- a-InGaZnO4 cooled at a rate of 270 × 10¹² K/s, defect-free: r2SCAN ΔSCF (remark: such values missed their lab check; a learned potential made the glass) change in the mean binding-energy difference O 1s less Ga 2p (relative to crystalline β-Ga2O3, mean over 8 quenched samples) -0.36 eV, change in the mean binding-energy difference O 1s less Ga 2p (relative to crystalline β-Ga2O3, lowest of 8 quenched samples) -0.50 eV, change in the mean binding-energy difference O 1s less Ga 2p (relative to crystalline β-Ga2O3, highest of 8 quenched samples) -0.23 eV, scatter (1σ) of the change in the mean binding-energy difference O 1s less Ga 2p (over 8 quenched samples) 0.09 eV, change in the mean binding-energy difference O 1s less In 3d (relative to crystalline In2O3, mean over 8 quenched samples) 0.11 eV, change in the mean binding-energy difference O 1s less In 3d (relative to crystalline In2O3, lowest of 8 quenched samples) -0.01 eV
- SiMe3Cl adsorbed on Ge(100)-(2×1), with one Cl on each dimer atom, coverage 0.78 per nm², intact: r2SCAN+rVV10 shortest nonbonded distance from adsorbate Cl to surface Cl 3.48 Å
- gas-phase dissociative ionization e⁻ + Ir(hfac)(CO) → Ir(hfac) + CO⁺ + 2 e⁻, hfac: hexafluoroacetylacetonato: B2GP-PLYP-D3(BJ)//ωB97X-D3(BJ) (remark: not checked against measurements) thermochemical threshold energy at 0 K 17.12 eV
- SiH3Cl adsorbed on a bare TiN(100) slab, coverage 0.86 per nm², intact: r2SCAN+rVV10 (remark: the program warned about an electronic state; at best metastable, as a reacted form is lower in r2SCAN+rVV10) deformation energy of the surface 0.17 eV, deformation energy of the adsorbate 1.08 eV, interaction energy of the deformed adsorbate and surface -2.11 eV, nonlocal dispersion term of the adsorption energy -0.27 eV, zero-point energy change on adsorption 0.06 eV, highest harmonic wavenumber of the adsorbate 2132 cm-1
- a Ga dangling bond (backed by three N) near the interface of Si3N4 on the polar faces of GaN, 0.6 Å into the GaN from interface 1, the Ga face, (0001), of GaN against Si3N4, total charge +1, reaction: Ga-H + H on an anion → bare Ga + H2: HISS + transition-state theory with a kT/h prefactor (remark: one path at one site in one model; not checked against measurements) log10 of the zero-point-corrected forward rate per second (at 125 °C) 9.0, log10 of the zero-point-corrected forward rate per second (at 400 °C) 10.9, log10 of the zero-point-corrected reverse rate per second (at 125 °C) -0.3, log10 of the zero-point-corrected reverse rate per second (at 400 °C) 5.3
- NiSi2(110)/w-AlN(0001)/NiSi2(110) heterostructure under short-circuit boundary conditions, 8 cation planes thick, fluorite-type NiSi2 strained to fit the film, abrupt single-domain model: RPBE on r2SCAN+rVV10 geometries (remark: the same calculation in r2SCAN+rVV10 missed its lab check; an electrode reconstructed; includes any change in the interface's bonding) change in the electron barrier on polarization switching (pointing away from the electrode minus toward it) -0.62 eV
- La/Ta co-substituted Pca2₁ ZrO2 (La on 6.25% of cation sites, Ta on 6.25% of cation sites), (001) film at +2% biaxial strain, one quasi-random Zr28La2Ta2O64 cell: LDA (remark: not checked against measurements) lattice constant a 5.335 Å, lattice constant b 5.153 Å, lattice constant c 4.995 Å
- Si0.5Ge0.5(100)-(2×1), with one F on each dimer atom, etch step (*Si)SiF3 + HF(g) → *SiH + SiF4(g) (HF breaking the last Si-Si back bond; once the site has reacted with 2 F2), at a site where one Si atom starts bonded to F at 1.56, F at 1.59, F at 1.60, Si at 2.34 Å, 1.22 nm² cell: r2SCAN+rVV10 (remark: one random arrangement of the alloy) length of the new Si-H bond in the product 1.48 Å